Calculated properties

With LDA, we obtain for Hf₀.₅Zr₀.₅O₂:Tm (18.8 cat%) in the monoclinic P21/c phase with compensating V_O on 4.69% of sites (zero pressure, one Hf₁₃Zr₁₃Tm₆O₆₁ SQS) a ⟨ε^S⟩, static relative permittivity of 17.3, a lowest eigenvalue of the clamped static dielectric tensor of 15.4, an intermediate principal static dielectric constant (strain-clamped) of 17.7 and a maximum principal static dielectric constant, strain-clamped of 18.9.

With r²SCAN, we obtain for aluminum-doped Hf₀.₅Zr₀.₅O₂ in the polar Pca2_1 phase, Al on 18.8% of cation sites with compensating V_O on 4.69% of O sites (zero pressure, one Hf₁₃Zr₁₃Al₆O₆₁ SQS) a ⟨ε^S⟩, static relative permittivity of 22.2, a clamped static relative permittivity along a (long axis) of 20.4, a static dielectric constant along b at fixed strain of 22.7 and a static relative permittivity εr along the polar c-axis at constant strain of 23.6.

With GGA-PBEsol, we obtain for rutile-structured TiO₂ with 2 boron substituted for titanium and 1 missing oxygen atom per 12 formula units (stress-free P1 phase, most stable arrangement tested, ideal rutile frame with a ≤ b, single-domain state at fixed strain and 0 K) (remark: the same calculation in r2SCAN+rVV10 missed its lab check; the rutile cell is partly reconstructed; the rutile cell can't hold a distortion that may lower it; the cell is polar, so this may be a frozen ferroelectric's response; undoped rutile TiO2 comes out much too soft) a mean static relative permittivity of 83.8, a static relative permittivity along the a axis of 69.7, a b-axis static dielectric constant of 88.0 and a c-axis static dielectric constant of 93.7.

With LDA, we obtain for tetragonal Hf₀.₅Zr₀.₅O₂:Si (P42/nmc, Si at 6.25% of cations) (epitaxial constraint: polar phase (111), biaxial strain +3%, orientation of lowest energy for this phase, 1 SQS, Hf₁₅Zr₁₅Si₂O₆₄) (remark: the same calculation in r2SCAN+rVV10 missed its lab check; the tetragonal cell is distorted, and is tetragonal only on average) a ⟨ε^S⟩, static relative permittivity of 27.8, a static relative permittivity perpendicular to the film plane, strain held fixed, 4-fold axis inclined about 55° to the normal of 22.2, a lowest eigenvalue of the clamped static dielectric tensor of 20.5, an intermediate principal static dielectric constant (strain-clamped) of 26.5 and a maximum principal static dielectric constant, strain-clamped of 36.2.

Calculations on strontium-doped ZrO₂ in the polar Pca2_1 phase, Sr on 6.25% of cation sites with compensating V_O on 3.12% of O sites ((001) film, +2% biaxial strain, one Zr₃₀Sr₂O₆₂ SQS) with r2SCAN+rVV10 (remark: not checked against measurements) yield a ⟨ε^S⟩, static relative permittivity of 28.3, a through-thickness static dielectric constant at fixed strain of 30.9, a tr(ε∞)/3 of 4.91, a clamped static relative permittivity along a (long axis) of 24.0, a static dielectric constant along b at fixed strain of 29.9 and a static relative permittivity εr along the polar c-axis at constant strain of 30.9.

Calculations on scandium-doped Hf₀.₅Zr₀.₅O₂ in the polar Pca2_1 phase, Sc on 6.25% of cation sites with compensating V_O on 1.56% of O sites ((111) film, -1% biaxial strain, one Hf₁₅Zr₁₅Sc₂O₆₃ SQS) with r2SCAN+rVV10 (remark: not checked against measurements) yield a ⟨ε^S⟩, static relative permittivity of 22.0, a through-thickness static dielectric constant at fixed strain of 22.3, a tr(ε∞)/3 of 4.86, a clamped static relative permittivity along a (long axis) of 19.2, a static dielectric constant along b at fixed strain of 23.0 and a static relative permittivity εr along the polar c-axis at constant strain of 23.7.

Calculations on HfO₂ in the tetragonal P42/nmc structure with Gd replacing 6.25% of the cations, charge-balanced by vacancies on 1.56% of the O sites (epitaxial constraint: polar phase (001), biaxial strain +2%, orientation of lowest energy for this phase, 1 SQS, Hf₃₀Gd₂O₆₃) with r2SCAN+rVV10 (remark: this method missed its lab check; the tetragonal cell is distorted, and is tetragonal only on average) yield a ⟨ε^S⟩, static relative permittivity of 26.4, a static κ normal to the film at fixed strain, in-plane fourfold axis of 26.9, a lowest eigenvalue of the clamped static dielectric tensor of 17.1, an intermediate principal static dielectric constant (strain-clamped) of 26.5 and a maximum principal static dielectric constant, strain-clamped of 35.5.

Calculations on HfO₂ in the tetragonal P42/nmc structure with Sc replacing 6.25% of the cations, charge-balanced by vacancies on 1.56% of the O sites (zero pressure, one Hf₃₀Sc₂O₆₃ SQS) with r²SCAN (remark: the same calculation in r2SCAN+rVV10 missed its lab check; the tetragonal cell is distorted, and is tetragonal only on average; functionals disagree widely) yield a ⟨ε^S⟩, static relative permittivity of 34.1, a lowest eigenvalue of the clamped static dielectric tensor of 20.2, an intermediate principal static dielectric constant (strain-clamped) of 33.9 and a maximum principal static dielectric constant, strain-clamped of 48.2.

Calculations on HfO₂:La (12.5 cat%) in the monoclinic P21/c phase with compensating V_O on 3.12% of sites (epitaxial constraint: polar phase (111), biaxial strain +2%, orientation of lowest energy for this phase, 1 SQS, Hf₂₈La₄O₆₂) with r²SCAN (remark: not checked against measurements) yield a ⟨ε^S⟩, static relative permittivity of 20.2, an out-of-plane static dielectric constant (constant strain, long axis ~55° and twofold axis ~55° from the film normal, normal inside the obtuse angle) of 20.5, a tr(ε∞)/3 of 4.59, a lowest eigenvalue of the clamped static dielectric tensor of 17.5, an intermediate principal static dielectric constant (strain-clamped) of 20.4 and a maximum principal static dielectric constant, strain-clamped of 22.6.

With GGA-PBEsol, we obtain for O-deficient La-doped monoclinic Hf₀.₅Zr₀.₅O₂ (P21/c), 6.25% of cations replaced by La, 1.56% of O sites vacant to balance the dopant and 3.12% more vacant and uncompensated (zero pressure, one Hf₁₅Zr₁₅La₂O₆₁ SQS) (remark: not checked against measurements; the gap is narrow, which makes responses unsure) a ⟨ε^S⟩, static relative permittivity of 21.2, a tr(ε∞)/3 of 6.10, a lowest eigenvalue of the clamped static dielectric tensor of 17.3, an intermediate principal static dielectric constant (strain-clamped) of 21.8 and a maximum principal static dielectric constant, strain-clamped of 24.6.

Calculations on HfO₂ in the tetragonal P42/nmc structure with Mn replacing 9.38% of the cations, charge-balanced by vacancies on 4.69% of the O sites (zero pressure, one Hf₂₉Mn₃O₆₁ SQS) with r2SCAN+rVV10 (remark: this method missed its lab check; the tetragonal cell is distorted, and is tetragonal only on average) yield a ⟨ε^S⟩, static relative permittivity of 24.5, a lowest eigenvalue of the clamped static dielectric tensor of 22.9, an intermediate principal static dielectric constant (strain-clamped) of 24.8 and a maximum principal static dielectric constant, strain-clamped of 25.7.

With HSE, we obtain for (Lu, Nb) co-doped monoclinic ZrO₂ (P21/c) with 6.25% Lu and 6.25% Nb on the cation sites (zero pressure, one Zr₂₈Lu₂Nb₂O₆₄ SQS) a ⟨ε^S⟩, static relative permittivity of 20.0, a lowest eigenvalue of the clamped static dielectric tensor of 16.5, an intermediate principal static dielectric constant (strain-clamped) of 20.9 and a maximum principal static dielectric constant, strain-clamped of 22.7.

Calculations on polar orthorhombic Hf₀.₅Zr₀.₅O₂ whose cation sites are 3.12% La and 3.12% Y, with 1.56% of the O sites vacant to compensate (zero pressure, one Hf₁₅Zr₁₅LaYO₆₃ SQS) with r²SCAN yield a ⟨ε^S⟩, static relative permittivity of 24.1, a clamped static relative permittivity along a (long axis) of 21.1, a static dielectric constant along b at fixed strain of 25.3 and a static relative permittivity εr along the polar c-axis at constant strain of 25.8.

With r2SCAN+rVV10, we obtain for polar orthorhombic Hf₀.₅Zr₀.₅O₂ whose cation sites are 12.5% La and 6.25% Ce, with 3.12% of the O sites vacant to compensate (zero pressure, one Hf₁₃Zr₁₃La₄Ce₂O₆₂ SQS) (remark: the polar phase is strongly distorted) a ⟨ε^S⟩, static relative permittivity of 26.5, a clamped static relative permittivity along a (long axis) of 23.5, a static dielectric constant along b at fixed strain of 26.9 and a static relative permittivity εr along the polar c-axis at constant strain of 29.0.

Calculations on polar orthorhombic (Pca21) HfO2 with La on 6.25% of the cation sites and compensating vacancies on 1.56% of the O sites ((001) film at -1% biaxial strain, one quasi-random Hf30La2O63 cell) with r²SCAN (remark: not checked against measurements) yield a ⟨ε^S⟩, static relative permittivity of 21.8, a through-thickness static dielectric constant at fixed strain of 23.2, a tr(ε∞)/3 of 4.69, a clamped static relative permittivity along a (long axis) of 19.6, a static dielectric constant along b at fixed strain of 22.7 and a static relative permittivity εr along the polar c-axis at constant strain of 23.2.

Calculations on polar orthorhombic (Pca21) HfO₂ with Ta on 6.25% of the cation sites and N on 3.12% of the anion sites (zero pressure, one Hf₃₀Ta₂O₆₂N₂ SQS) with HSE yield a ⟨ε^S⟩, static relative permittivity of 21.8, a clamped static relative permittivity along a (long axis) of 18.8, a static dielectric constant along b at fixed strain of 23.4 and a static relative permittivity εr along the polar c-axis at constant strain of 23.1.

With LDA, we obtain for a rutile cell of 8 TiO₂ formula units in which tin replaces 1 of the titanium atoms (fully strained epitaxial (101) film on SnO₂, P1 phase, ideal rutile axes, monodomain, T = 0 K, fixed strain) (remark: the same calculation in r2SCAN+rVV10 missed its lab check; for one orientation of the dopants; the cell is polar, so this may be a frozen ferroelectric's response; undoped rutile TiO2 comes out much too soft) a mean static relative permittivity of 104, a total (electronic + ionic) out-of-plane dielectric constant of 107, a static relative permittivity along the a axis of 90.8, a b-axis static dielectric constant of 89.7 and a c-axis static dielectric constant of 130.

With r²SCAN, we obtain for polar orthorhombic (Pca21) HfO2 ((001) film at +1% biaxial strain) (remark: not checked against measurements) a ⟨ε^S⟩, static relative permittivity of 22.8, a through-thickness static dielectric constant at fixed strain of 22.9, a tr(ε∞)/3 of 4.70, a clamped static relative permittivity along a (long axis) of 19.8, a static dielectric constant along b at fixed strain of 25.5 and a static relative permittivity εr along the polar c-axis at constant strain of 22.9.

Calculations on perovskite CaTiO₃:Y,Al (1 Y_Ca + 1 Al_Ti per 8 f.u.) (single SQS realization, relaxed to zero stress then held at constant strain, P1 symmetry, a ≤ b ≤ c in the pseudocubic frame, monodomain state at 0 K) with LDA (remark: the same calculation in r2SCAN+rVV10 missed its lab check; the cell is polar, so this may be a frozen ferroelectric's response; r2SCAN+rVV10 overestimates undoped CaTiO3's permittivity) yield a mean static relative permittivity of 95.8, a static relative permittivity along the a axis of 94.3, a b-axis static dielectric constant of 109 and a c-axis static dielectric constant of 84.0.

With GGA-PBEsol, we obtain for magnesium-doped HfO₂ in the polar Pca2_1 phase, Mg on 3.12% of cation sites with compensating V_O on 1.56% of O sites ((111) film, +3% biaxial strain, one Hf₃₁MgO₆₃ SQS) (remark: not checked against measurements) a ⟨ε^S⟩, static relative permittivity of 27.4, a through-thickness static dielectric constant at fixed strain of 25.3, a tr(ε∞)/3 of 5.04, a clamped static relative permittivity along a (long axis) of 21.6, a static dielectric constant along b at fixed strain of 30.5 and a static relative permittivity εr along the polar c-axis at constant strain of 30.2.

Calculations on polar orthorhombic (Pca21) ZrO2 ((011) film at -1% biaxial strain) with GGA-PBEsol (remark: not checked against measurements) yield a ⟨ε^S⟩, static relative permittivity of 25.6, a through-thickness static dielectric constant at fixed strain of 27.6, a tr(ε∞)/3 of 5.53, a clamped static relative permittivity along a (long axis) of 21.9, a static dielectric constant along b at fixed strain of 28.2 and a static relative permittivity εr along the polar c-axis at constant strain of 26.7.

With r2SCAN+rVV10 with PBEsol's Born charges and ε∞, we obtain for a perovskite superlattice with SrTiO₃ and SrSnO₃ layered parallel to the (111) plane (alternating 1 and 1 cation layers, zero-stress cell, space group P21/c, pseudocubic axes a ≤ b ≤ c, single domain, 0 K, constant strain) (remark: this method missed its lab check; omits the quantum motion that keeps real SrTiO3 non-polar) a mean static relative permittivity of 28.5, a static dielectric constant perpendicular to the layers of 27.0, a static relative permittivity along the a axis of 28.4, a b-axis static dielectric constant of 28.5 and a c-axis static dielectric constant of 28.5.

Calculations on strontium-doped Hf₀.₅Zr₀.₅O₂ in the polar Pca2_1 phase, Sr on 3.12% of cation sites with compensating V_O on 1.56% of O sites (zero pressure, one Zr₁₆Hf₁₅SrO₆₃ SQS) with r2SCAN+rVV10 yield a ⟨ε^S⟩, static relative permittivity of 23.1, a clamped static relative permittivity along a (long axis) of 20.3, a static dielectric constant along b at fixed strain of 24.3 and a static relative permittivity εr along the polar c-axis at constant strain of 24.8.

Calculations on ZrO₂ in the tetragonal P42/nmc structure with Gd replacing 6.25% of the cations, charge-balanced by vacancies on 1.56% of the O sites (epitaxial constraint: polar phase (001), biaxial strain +1%, orientation of lowest energy for this phase, 1 SQS, Zr₃₀Gd₂O₆₃) with r2SCAN+rVV10 (remark: this method missed its lab check; functionals disagree widely) yield a ⟨ε^S⟩, static relative permittivity of 63.3, a static κ normal to the film at fixed strain, in-plane fourfold axis of 77.9, a lowest eigenvalue of the clamped static dielectric tensor of 20.1, an intermediate principal static dielectric constant (strain-clamped) of 63.9 and a maximum principal static dielectric constant, strain-clamped of 105.8.

Calculations on tetragonal HfO₂:Ti (P42/nmc, Ti at 6.25% of cations) (epitaxial constraint: polar phase (111), biaxial strain 0%, orientation of lowest energy for this phase, 1 SQS, Hf₃₀Ti₂O₆₄) with LDA (remark: the same calculation in r2SCAN+rVV10 missed its lab check; the tetragonal cell is distorted, and is tetragonal only on average; functionals disagree widely) yield a ⟨ε^S⟩, static relative permittivity of 70.8, a static relative permittivity perpendicular to the film plane, strain held fixed, 4-fold axis inclined about 55° to the normal of 40.5, a lowest eigenvalue of the clamped static dielectric tensor of 18.8, an intermediate principal static dielectric constant (strain-clamped) of 47.8 and a maximum principal static dielectric constant, strain-clamped of 145.8.

Calculations on tetragonal P42/nmc HfO₂ co-doped with Ta on 12.5% of cation sites and N on 6.25% of anion sites (zero pressure, one Hf₂₈Ta₄O₆₀N₄ SQS) with LDA (remark: the same calculation in r2SCAN+rVV10 missed its lab check; the tetragonal cell is distorted, and is tetragonal only on average) yield a ⟨ε^S⟩, static relative permittivity of 28.4, a lowest eigenvalue of the clamped static dielectric tensor of 21.3, an intermediate principal static dielectric constant (strain-clamped) of 30.7 and a maximum principal static dielectric constant, strain-clamped of 33.1.

Calculations on polar orthorhombic (Pca21) ZrO2 with La on 6.25% of the cation sites and compensating vacancies on 1.56% of the O sites, with the dopants filling adjacent cation planes in turn, normal to the polar phase's c axis (stress-free, Zr30La2O63 cell) with GGA-PBEsol yield a ⟨ε^S⟩, static relative permittivity of 27.9, a clamped static relative permittivity along a (long axis) of 24.5, a static dielectric constant along b at fixed strain of 29.2 and a static relative permittivity εr along the polar c-axis at constant strain of 30.0.

With GGA-PBEsol, we obtain for tetragonal (P42/nmc) HfO2 with Cd on 9.38% of the cation sites and compensating vacancies on 4.69% of the O sites (stress-free, one quasi-random Hf29Cd3O61 cell) (remark: the same calculation in r2SCAN+rVV10 missed its lab check; the tetragonal cell is distorted, and is tetragonal only on average; linear only in small fields) a ⟨ε^S⟩, static relative permittivity of 31.2, a lowest eigenvalue of the clamped static dielectric tensor of 25.1, an intermediate principal static dielectric constant (strain-clamped) of 30.8 and a maximum principal static dielectric constant, strain-clamped of 37.5.

With LDA, we obtain for HfO₂ in the tetragonal P42/nmc structure with Lu replacing 6.25% of the cations, charge-balanced by vacancies on 1.56% of the O sites (zero pressure, one Hf₃₀Lu₂O₆₃ SQS) (remark: the same calculation in r2SCAN+rVV10 missed its lab check; functionals disagree widely) a ⟨ε^S⟩, static relative permittivity of 43.0, a lowest eigenvalue of the clamped static dielectric tensor of 20.8, an intermediate principal static dielectric constant (strain-clamped) of 52.2 and a maximum principal static dielectric constant, strain-clamped of 56.0.

Calculations on 6.25 cat.% La + 3.12 cat.% Si co-doped tetragonal HfO₂ (P42/nmc) with compensating O vacancies on 1.56% of O sites (zero pressure, one Hf₂₉La₂SiO₆₃ SQS) with r²SCAN (remark: the same calculation in r2SCAN+rVV10 missed its lab check; the tetragonal cell is distorted, and is tetragonal only on average; the cell is held, and may deform if free; linear only in small fields; functionals disagree widely) yield a ⟨ε^S⟩, static relative permittivity of 37.1, a lowest eigenvalue of the clamped static dielectric tensor of 22.4, an intermediate principal static dielectric constant (strain-clamped) of 36.6 and a maximum principal static dielectric constant, strain-clamped of 52.4.

With LDA, we obtain for HfO₂ in the tetragonal P42/nmc structure with Ba replacing 3.12% of the cations, charge-balanced by vacancies on 1.56% of the O sites (zero pressure, one Hf₃₁BaO₆₃ SQS) (remark: the same calculation in r2SCAN+rVV10 missed its lab check; the tetragonal cell is distorted, and is tetragonal only on average) a ⟨ε^S⟩, static relative permittivity of 34.6, a lowest eigenvalue of the clamped static dielectric tensor of 27.7, an intermediate principal static dielectric constant (strain-clamped) of 31.1 and a maximum principal static dielectric constant, strain-clamped of 45.1.

Calculations on lanthanum- and phosphorus-doped TiO₂ anatase (1 La and 1 P in place of titanium in 8 formula units) (lowest-energy configuration found, relaxed to zero stress, space group P1, parent anatase axes with a ≤ b, single domain at 0 K and constant strain) with GGA-PBEsol (remark: the same calculation in r2SCAN+rVV10 missed its lab check; the anatase cell is probably only metastable; the anatase cell is partly reconstructed) yield a mean static relative permittivity of 23.5, a static relative permittivity along the a axis of 27.1, a b-axis static dielectric constant of 27.0 and a c-axis static dielectric constant of 16.4.